Simulation summary

At the r²SCAN level, NiPd11Zn4 (space group P-42m) shows a volume of 14.3 Å3/atom.